Computed values

Calculations on the (11-20) surface of KAsSeO6 (space group P312) (4.8 Å film) with HSE12s yield a calculated band gap of 5.16 eV.